First-principles data

When rhombohedral Ba$_{2}$AsI [#166] is calculated with r2SCAN+rVV10, the mass density is 4.80 g/cm3, the energy relative to competing phases is -80 meV/atom and the E$_{coh}$ per atom is 4.00 eV/atom.
When tetragonal Bi$_{4}$IrK [#140] is calculated with DFT (r2SCAN), the mass density is 9.27 g/cm3, the E$_{coh}$ per atom is 2.97 eV/atom and the DOS(E$_{F}$) is 0.24 per eV per atom.
As measured, GeO2 (P3221) has a density of 4.23 g/cm³ (trigonal, C8 type) and a cohesive energy of 4.9094 eV per atom (hexagonal, 0 K). We ran DFT (PBE) on α-quartz GeO$_{2}$ and found that its mass density is 4.02 g/cm3, its energy relative to competing phases is 6 meV/atom and its E$_{coh}$ per atom is 4.91 eV/atom.
We ran DFT (r2SCAN) on monoclinic Cr$_{7}$In$_{2}$Fe$_{2}$S$_{16}$ [#6] and found that its mass density is 3.91 g/cm3 and its energy relative to competing phases is 8 meV/atom.
In experiments on AsI3 (R-3), the density is 4.73 g/cm³ (hexagonal, 298 K). We ran rev-vdW-DF2 on rhombohedral AsI$_{3}$ [#148] and found that its mass density is 5.13 g/cm3.
When tetragonal Pd$_{2}$HfLiSb$_{2}$ [#122] is calculated with DFT (PBE), the mass density is 8.42 g/cm3, the E$_{coh}$ per atom is 4.15 eV/atom and the DOS(E$_{F}$) is 0.49 per eV per atom.
When monoclinic UCaF$_{6}$ [#11] is calculated with DFT (r2SCAN), the mass density is 6.33 g/cm3 and the E$_{coh}$ per atom is 5.75 eV/atom.
When Ni5Ga2Te4 [P-3m1] is calculated with r2SCAN+rVV10, the mass density is 8.07 g/cm3, the energy relative to competing phases is 74 meV/atom, the E$_{coh}$ per atom is 3.93 eV/atom and the DOS(E$_{F}$) is 0.50 per eV per atom.
We ran r2SCAN+D3 on IrTeI [F-43m] and found that its mass density is 8.42 g/cm3 and its energy relative to competing phases is 40 meV/atom.
When monoclinic SnPbSeS [#11] is calculated with r2SCAN+rVV10, the mass density is 6.81 g/cm3, the energy relative to competing phases is 33 meV/atom and the E$_{coh}$ per atom is 3.65 eV/atom.
We ran DFT (r2SCAN) on hexagonal Al$_{3}$Hf$_{5}$N [#193] and found that its mass density is 10.33 g/cm3, its energy relative to competing phases is 47 meV/atom, its E$_{coh}$ per atom is 6.01 eV/atom and its DOS(E$_{F}$) is 0.56 per eV per atom.
When MgGeP2 (sphalerite, F-43m) is measured, the density is 2.92 g/cm³ (298 K, X-ray). We ran r2SCAN+rVV10 on tetragonal MgGeP$_{2}$ [#122] and found that its mass density is 3.01 g/cm3, its energy relative to competing phases is 11 meV/atom and its E$_{coh}$ per atom is 3.63 eV/atom.
We ran DFT (r2SCAN) on hexagonal CrTaGe [#189] (treated as non-magnetic) and found that its mass density is 11.72 g/cm3, its E$_{coh}$ per atom is 5.28 eV/atom and its DOS(E$_{F}$) is 0.44 per eV per atom.
We ran r2SCAN+rVV10 on trigonal PdAg$_{2}$I$_{6}$ [#162] and found that its mass density is 5.90 g/cm3, its energy relative to competing phases is 35 meV/atom and its E$_{coh}$ per atom is 2.35 eV/atom.
When tetragonal UCuBa$_{2}$O$_{6}$ [#87] is calculated with DFT (r2SCAN), the mass density is 7.51 g/cm3, the energy relative to competing phases is 19 meV/atom and the E$_{coh}$ per atom is 5.88 eV/atom.
We ran r2SCAN+U on CrUO6 [P42/mmc] (no spin) and found that its mass density is 3.37 g/cm3.
In the lab, Cs2TeI6 (Fm-3m) shows a density of 4.7 g/cm³ (cubic). We ran DFT (r2SCAN) on vacancy-ordered double perovskite Cs$_{2}$TeI$_{6}$ and found that its mass density is 4.55 g/cm3, its energy relative to competing phases is -73 meV/atom and its E$_{coh}$ per atom is 2.19 eV/atom.
When tetragonal BeNa$_{2}$Si$_{5}$ [#122] is calculated with DFT (PBE), the mass density is 2.24 g/cm3, the energy relative to competing phases is 62 meV/atom and the E$_{coh}$ per atom is 3.53 eV/atom.
We ran r2SCAN+rVV10 on tetragonal In$_{2}$HgSiTe$_{4}$ [#121] and found that its mass density is 6.58 g/cm3, its energy relative to competing phases is 168 meV/atom and its E$_{coh}$ per atom is 2.77 eV/atom.
We ran DFT (r2SCAN) on cubic AlLiSiI$_{8}$ [#198] and found that its mass density is 3.68 g/cm3, its energy relative to competing phases is 30 meV/atom and its E$_{coh}$ per atom is 2.52 eV/atom.
When Eu2BeZnSi2 [P-6m2] is calculated with DFT (r2SCAN), the mass density is 5.75 g/cm3, the energy relative to competing phases is 27 meV/atom, the E$_{coh}$ per atom is 3.67 eV/atom and the DOS(E$_{F}$) is 0.78 per eV per atom.
When Tm2O3 (cubic, Ia-3) is measured, the density is 8.77 g/cm³. We ran DFT (r2SCAN) on Tm2O3 [R-3c] and found that its mass density is 9.35 g/cm3.
When hexagonal V$_{2}$LuB$_{6}$ [#191] is calculated with DFT (r2SCAN), the mass density is 7.23 g/cm3, the E$_{coh}$ per atom is 6.43 eV/atom and the DOS(E$_{F}$) is 0.26 per eV per atom.
When monoclinic ScHoNa$_{2}$O$_{4}$ [#10] is calculated with optB86b-vdW, the mass density is 5.24 g/cm3.